Simulation summary

hydroxylated β-Ga2O3(010), with 5.8 terminal OH and 5.8 bridging OH per nm², after adsorbing 2.9 HF per nm², 1.37 nm² cell / r2SCAN+rVV10 (remark: from a provisional projection; the starting surface has a lower form) / mean F-Ga ICOHP (added F bonded to 1 Ga): -5.54 eV / mean F-Ga bond order ICOBI (added F bonded to 1 Ga): 0.47